Compound	Space group	Case	Theory	Remark	Formation energy [eV per atom]
Y3Se2	R-3m	-	r²SCAN	-	-1.63
Ni4PtFeMn4	P4/m	-	HSE	doubtful: it relaxed to a cell whose proportions differ from the given one's by over 8%	-0.43
InCoFeZr	F-43m	-	GGA-PBEsol	-	-0.21
LaOH	F-43m	-	MACE-MPA-0 (machine-learned potential)	-	-2.36
ordered Ga0.5Al0.5P0.75Sb0.25	R3m	-	MS2	-	-0.40
Mg4TiAg5	P4/mmm	-	PET-OMat-S (machine-learned potential)	doubtful: it relaxed to a cell whose proportions differ from the given one's by over 8%	-0.18
Ti5Hf	Amm2	-	GGA-PBEsol	-	0.02
CsRbAgBi	Amm2	-	r²SCAN	-	-0.41
Mo3HfC2N2	R-3m	-	RPA@r2SCAN	doubtful: it includes the strain energy of another functional's geometry	-0.28
ZnSr2BN3	P4/mmm	-	BEEF-vdW	-	-0.59
ZnBa3O4	Amm2	-	HSE	-	-2.19
AlAuCa	Pnma	-	WC	doubtful: it includes the strain energy of another functional's geometry	-0.75
PbIn2O4	Fd-3m	-	HSE	-	-1.46
ordered Mg0.5Zn0.5S0.25Se0.5Te0.25	Amm2	-	r²SCAN	-	-1.05
CuMn4Hf5	P4/mmm	-	r²SCAN	-	-0.06
Au2AgCsSe2	C2/m	C2/m ordering, 33% unlike pairs	r²SCAN	-	-0.54
V2TaN3	R32	-	r²SCAN	-	-1.33
ZrBi2Cu2O4Se2	I4/mmm	-	r2SCAN+D3(BJ)	-	-1.55
CrTa4NbGe6	P2/m	-	r²SCAN	-	0.06
H3Se2	P1	-	DFT-LDA	doubtful: it includes the strain energy of another functional's geometry	-0.02
Sc6ZnTe2	P-62m	-	OFR2	doubtful: it includes the strain energy of another functional's geometry	-0.68
W3TaS2Se6	P-6m2	-	r2SCAN+D3(BJ)	doubtful: it includes the strain energy of another functional's geometry	-0.77
ScHfAl4	F-43m	-	LAK	doubtful: it includes the strain energy of another functional's geometry	-0.52
Al2Co	I4/mmm	-	HSE	doubtful: it includes the strain energy of another functional's geometry	-0.26
Al4GaInSc6N12	Cm	-	r²SCAN	-	-1.50
Zn4Pb3S5Se2	R3m	-	WC	doubtful: it includes the strain energy of another functional's geometry	-0.58
MoFe7	P-6m2	-	AM05	doubtful: it includes the strain energy of another functional's geometry	0.01
KAlTe2	I4/mcm	-	SCAN+rVV10	-	-0.90
TiMnLaGe2	I-4m2	-	optB88-vdW	doubtful: it includes the strain energy of another functional's geometry	-0.55
Ge4SOTe2	Fmm2	-	DFT-LDA	doubtful: it includes the strain energy of another functional's geometry	-0.28
AlCa2LiSe4	I-4	-	GGA-PBEsol	-	-1.37
MgCa3S4	Cmmm	-	DFT-LDA	doubtful: it includes the strain energy of another functional's geometry	-2.29